DFT results

With r2SCAN+rVV10, we obtain for Cd2As3At (C2/c) a mean Cd Bader volume of 21.5 Å^3, a mean As Bader volume of 25.2 Å^3 and a mean At Bader volume of 43.6 Å^3.

With r2SCAN+rVV10, we obtain for monoclinic Br4 Cl2 In2 Pa1 (C2/m) a mean In Bader volume of 33.2 Å^3, a mean Pa Bader volume of 20.0 Å^3, a mean Br Bader volume of 37.1 Å^3 and a mean Cl Bader volume of 31.2 Å^3.

Calculations on monoclinic copper gold germanide (Cu<sub>8</sub>Au<sub>2</sub>Ge) (C2/m) with r²SCAN yield a mean Cu Bader volume of 11.8 Å^3, a mean Au Bader volume of 19.3 Å^3 and a mean Ge Bader volume of 16.7 Å^3.

Calculations on monoclinic Co1 Na4 O6 Po1 (P2/c) with r2SCAN+U yield a mean Na Bader volume of 7.9 Å^3, a mean Co Bader volume of 9.7 Å^3, a mean Po Bader volume of 12.0 Å^3 and a mean O Bader volume of 15.3 Å^3.

With r²SCAN, we obtain for Sc2Rh4Pd2B (I4/mmm) a mean Sc Bader volume of 9.9 Å^3, a mean Rh Bader volume of 17.4 Å^3, a mean Pd Bader volume of 16.9 Å^3 and a mean B Bader volume of 5.8 Å^3.

With r²SCAN, we obtain for orthorhombic Fe<sub>13</sub>Zn<sub>3</sub> intermetallic (Amm2) a mean Fe Bader volume of 12.0 Å^3 and a mean Zn Bader volume of 12.5 Å^3.

Calculations on monoclinic Ag1 C1 O2 (P2<sub>1</sub>/c) with r²SCAN yield a mean Ag Bader volume of 18.5 Å^3, a mean C Bader volume of 4.4 Å^3 and a mean O Bader volume of 12.9 Å^3.

Calculations on monoclinic strontium calcium tin bromide (SrCa<sub>2</sub>SnBr<sub>8</sub>) (P2/m) with r2SCAN+rVV10 yield a mean Sr Bader volume of 19.4 Å^3, a mean Ca Bader volume of 14.0 Å^3, a mean Sn Bader volume of 23.4 Å^3 and a mean Br Bader volume of 41.5 Å^3.